Simulation summary

| Crystal | Symmetry | System | Theory | Remark | Isotropic hyperfine coupling to arsenic-75 [MHz] | ⁷⁵As anisotropic HFCC (A∥ − A_iso)/2 [MHz] |
|---|---|---|---|---|---|---|
| zinc-blende AsGa | F-43m | O-vacancy pair (O_As–v_Ga), charge 0, spin 1, about Cs symmetry, nucleus: As with 4 Ga at 2.45 to 2.49 Å, 6.77 Å from the atom with the most spin, mean of 2 alike | PBEsol on HSE06 geometries | the isotropic part lacks core polarization; in a test radical the isotropic part was over 25% off the all-electron value | 9.07 | 3.59 |